First-principles data

Task: estimate the transition-state theory on HSE06-D3(BJ)//r²SCAN+rVV10 result for the reaction N-H* + MoCl5 → N-MoCl4* + HCl at a full inhibitor layer of acetic acid (bound by AcOH + NH2* → C2H3O2* + NH3; 4.3 per nm²), less one molecule per cell, on NH2/NH-terminated amorphous Si3N4 (4.3 NH2/nm², 4.3 NH/nm²) (A = 1.16 nm², P = 10 Pa) (remark: not checked against measurements; a higher saddle may lie on the way; from a constrained structure, not a true saddle; its edge-sharing tetrahedra may be unusually reactive; one patch of a glass that a learned potential made; the by-product is still bonded; the slab has a lower form; with estimated vibrations).
Answer: log10 of net reaction events per site per second at 250 °C, disregarding competing reactions 4.1, log10 of net reaction events per site per second at 400 °C, disregarding competing reactions 4.1 and log10 of net reaction events per site per second at 550 °C, disregarding competing reactions 3.9

Task: estimate the transition-state theory on ωB97M-V//r²SCAN+rVV10 result for the reaction O-H* + Hf(NMe2)4 → O-Hf(NMe2)3* + HNMe2 (Hf(NMe2)4 = tetrakis(dimethylamido)hafnium) on methylated a-SiO2 (SiOCH model) with 2.8 Si-CH3 and 1.4 OH per nm² (A = 1.45 nm², P = 10 Pa) (remark: r2SCAN+rVV10 missed its lab check on sticking probabilities; an upper limit; no saddle was found; one patch of a glass that a learned potential made; the slab may have a lower form).
Answer: log10 of net reaction events per site per second at 150 °C, disregarding competing reactions 4.1, log10 of net reaction events per site per second at 250 °C, disregarding competing reactions 4.1, log10 of net reaction events per site per second at 350 °C, disregarding competing reactions 4.0 and log10 of net reaction events per site per second at 450 °C, disregarding competing reactions 4.0